Simulation summary

formula & symmetry & system & method & remark & result & expt. \\
\hline
vacancy-ordered double perovskite rubidium hexachlorotellurate & No. 225 & - & r2SCAN+rVV10 & - & shear modulus of elasticity 10 GPa; Young modulus 24 GPa & - \\
wurtzite magnesium telluride & No. 186 & - & the RPA on a second structure type (on r2SCAN's orbitals) & - & RPA total energy of the NaCl-type polymorph relative to this structure 50 meV/atom & - \\
Cr(BF$_4$)F & No. 15 & - & r2SCAN+U & the magnetic order is undecided & magnetic moment per atom 0.57 μ_B/atom & - \\
orthorhombic MgB$_{12}$C$_2$ & - & - & HSE06 & - & theoretical lowest direct bandgap 3.11 eV & - \\
Fe3Si2O8 & P21/c & - & PBEsol+DMFT at 600 K & - & DMFT fractional weight of one magnetic ion species in the states at the poorer gap edge 26 % & - \\
WZ gallium(III) arsenide & - & - & derived from G₀W₀@HSE06 & - & one-shot GW bandgap correction ΔE$_g$ on top of HSE06 0.29 eV & - \\
spinel Cu$_2$GeO$_4$ & No. 141 & - & r2SCAN+U & - & heat of formation -1.27 eV atom⁻¹ & - \\
Ag$_2$HgSnSe$_2$S$_2$(010) surface & No. 7 & - & r2SCAN+rVV10 & - & IP 5.47 eV & - \\
molybdenum digermanide (MoGe$_2$) & No. 62 & (001) facet & r2SCAN & - & workfunction 4.73 eV & - \\
half-Heusler NbCoSb(111) surface & - & - & r2SCAN & - & surface energy γ 1.18 J m-2 & - \\
Fe$_3$GeSi$_2$ & No. 191 & - & r2SCAN & - & heat of formation -0.11 eV atom⁻¹ & - \\
SiI$_2$Br(111) surface & No. 62 & - & r2SCAN+rVV10 & - & surface energy γ 0.11 J m-2 & - \\
chalcopyrite MgSiP2 & I-42d & - & r2SCAN & - & theoretical density 2.28 g/cc; energy relative to the most stable decomposition products -77 meV/atom; energy of cohesion 3.81 eV atom⁻¹ & density 2.3 g/cm³ (chalcopyrite, 298 K, X-ray) \\
SbSiTe3 & R-3 & - & G₀W₀@HSE06 with spin-orbit coupling & - & E$_{inv}$ (G0W0, negative for inverted bands) 0.87 eV; G₀W₀ margin of the topological class 0.87 eV & - \\
TiRu$_5$Si$_4$ & No. 123 & - & r2SCAN & - & heat of formation -0.70 eV atom⁻¹ & - \\
SbAs$_3$Te$_6$ & No. 11 & - & HSE06 & - & theoretical band gap 0.67 eV & - \\